Task: estimate the rev-vdW-DF2 result for CCHCHCHCC adsorbed on Ir(111) already carrying 3.9 N adatoms per square nanometre (1.03 nm² surface supercell).
Answer: minimum bond length from adsorbed-species carbon to surface iridium 1.99 angstrom, longest C–C bond in the adsorbed species 1.42 angstrom and r(C–H) within the adsorbate 1.09 angstrom